a-TiO₂ with an OH site density of 4.1 sites/nm², reaction O-[C6H11]* + MoO2Cl2 → O-MoOCl2(O[C6H11])* at a full inhibitor layer of 3-hexyne (bound by hexyne + H* → C6H11*; 2.7 per nm²), less one molecule per cell,, 1.46 nm² cell by r2SCAN+rVV10 (remark: one patch of a glass that a learned potential made) → d_short(C-O) of the reacting pairs at the TS 1.42 Å, TS C···O distance, longer reacting contact 1.80 Å, Mo–O distance between the reacting atoms in the transition state 2.16 Å
methylated a-SiO₂ (SiOCH model) with 2.8 Si-CH₃ and 1.4 OH per nm², reaction [C5H9N2]* + RuO4 → [C5H9N2]O2RuO2* at a full inhibitor layer of 1,3-dimethylimidazol-2-ylidene (bound by IMe + H* → C5H9N2*; 0.7 per nm²), 1.45 nm² cell by r2SCAN+rVV10 (remark: an unconfirmed saddle; one patch of a glass that a learned potential made; the slab may have a lower form) → d_short(C-O) of the reacting pairs at the TS 1.98 Å, TS C···O distance, longer reacting contact 1.99 Å